Compound	Symmetry	Functional	Result
Ca$_3$Mn$_2$AmO$_8$	P4mm	r2SCAN+U	absolute local spin moment on Mn including SOC 2.99 Bohr magnetons; absolute local spin moment on Am including SOC 5.09 Bohr magnetons; total m$_s$ (with SOC) 5.77 μB per formula unit
Yb$_2$Ti(BO$_3$)$_2$	C2/m	r2SCAN+U	absolute local spin moment on Ti including SOC 1.28 Bohr magnetons
Hf$_3$Zr$_3$FeSn$_2$	P$\bar{6}$2m	r2SCAN	absolute local spin moment on Fe including SOC 1.59 Bohr magnetons
CsPbCrCl$_6$	P312	r2SCAN+U+rVV10	absolute local spin moment on Cr including SOC 2.74 Bohr magnetons
OsCl$_4$F$_2$	P$\bar{1}$	r2SCAN+rVV10	absolute local spin moment on Os including SOC 0.85 Bohr magnetons; total m$_s$ (with SOC) 1.90 μB per formula unit
NiRhPtZn	I$\bar{4}$m2	r2SCAN	absolute local spin moment on Ni including SOC 1.06 Bohr magnetons; absolute local spin moment on Rh including SOC 0.55 Bohr magnetons; absolute local spin moment on Pt including SOC 0.22 Bohr magnetons; total m$_s$ (with SOC) 1.71 μB per formula unit
K$_2$Np$_3$TiO$_{12}$	R$\bar{3}$m	r2SCAN	absolute local spin moment on Np including SOC 0.91 Bohr magnetons
Ni$_3$Pd$_2$Pt$_3$	C2/m	r2SCAN	absolute local spin moment on Ni including SOC 1.04 Bohr magnetons; absolute local spin moment on Pd including SOC 0.24 Bohr magnetons; absolute local spin moment on Pt including SOC 0.30 Bohr magnetons; total m$_s$ (with SOC) 4.21 μB per formula unit
Ra$_2$CuO$_3$	Immm	r2SCAN+U	absolute local spin moment on Cu including SOC 0.48 Bohr magnetons
PbIn2UCl8	P2/m	r2SCAN+rVV10	absolute local spin moment on U including SOC 1.77 Bohr magnetons; total m$_s$ (with SOC) 1.90 μB per formula unit
La$_5$Fe$_2$Au	I4/mcm	r2SCAN	absolute local spin moment on Fe including SOC 2.57 Bohr magnetons
Na$_2$PuSe$_2$S	C2/m	r2SCAN	absolute local spin moment on Pu including SOC 3.91 Bohr magnetons; total m$_s$ (with SOC) 3.87 μB per formula unit
cesium potassium uranium fluoride CsK2UF8	I4/mmm	r2SCAN+U	absolute local spin moment on U including SOC 0.77 Bohr magnetons; total m$_s$ (with SOC) 0.90 μB per formula unit
HgCo(CO$_3$)$_2$	R$\bar{3}$	r2SCAN+U	absolute local spin moment on Co including SOC 2.64 Bohr magnetons
HfNb$_3$S$_6$	P6$_3$22	r2SCAN	absolute local spin moment on Hf including SOC 0.27 Bohr magnetons; total m$_s$ (with SOC) 0.91 μB per formula unit
Mn2PuSe4	Cmcm	r2SCAN	absolute local spin moment on Mn including SOC 4.21 Bohr magnetons; absolute local spin moment on Pu including SOC 4.61 Bohr magnetons; total m$_s$ (with SOC) 13.84 μB per formula unit